According to HSE06, the tin-sulfur pair (Sn_Si–S_O) in low quartz (silicon(IV) oxide) (charge -1, spin 1/2, about C1 symmetry, nucleus: S with 1 Si at 2.04 Å and 1 Sn at 2.49 Å, part of the defect, 2.49 Å from the atom with the most spin) (remark: the isotropic part lacks core polarization) has a smallest-magnitude principal component of A(³³S) of 9.05 MHz, a sulfur-33 hyperfine interaction principal value of second-largest magnitude of 9.21 MHz and a largest-magnitude principal value of the ³³S hyperfine tensor of 103 MHz.
At the HSE06 level, S on P's site next to a vacancy of P in zinc-blende InP in F-43m (charge +1, spin 1/2, about C1 symmetry, nucleus: S with 3 In at 2.58 to 2.61 Å, part of the defect, 6.27 Å from the atom with the most spin) (remark: this charge is never the stable one; the isotropic part lacks core polarization) shows a smallest-magnitude principal component of A(³³S) of 23.6 MHz, a sulfur-33 hyperfine interaction principal value of second-largest magnitude of 23.9 MHz and a largest-magnitude principal value of the ³³S hyperfine tensor of 26.9 MHz.
At the HSE06 level, the vacancy-sulfur pair (V_Ga–S_P) in zincblende gallium monophosphide (charge 0, spin 1, about C3v symmetry, nucleus: S with 3 Ga at 2.35 Å, part of the defect, 3.81 Å from the atom with the most spin) (remark: the isotropic part lacks core polarization) shows a smallest-magnitude principal component of A(³³S) of -1.85 MHz, a sulfur-33 hyperfine interaction principal value of second-largest magnitude of -1.85 MHz and a largest-magnitude principal value of the ³³S hyperfine tensor of -1.96 MHz.